Calculated properties

Compound  Symmetry  System  Theory  Result
GaRu8V4Si3  Pmmm  -  r²SCAN  theoretical density 9.313 g/cm^3; mean nearest-neighbor separation 2.549 Å; lattice parameter a 5.918 Å; lattice parameter b 5.920 Å; c-axis lattice parameter 5.935 Å; Ga–neighbour distance averaged over the 8 closest atoms 2.563 Å
Ga2Ir3La3  P2_1/m  neutral Ga-on-Ir antisite defect (8-fold site), 32-atom cell  HSE  DOS near E_F (about ±0.4 eV) 0.500 states/eV per atom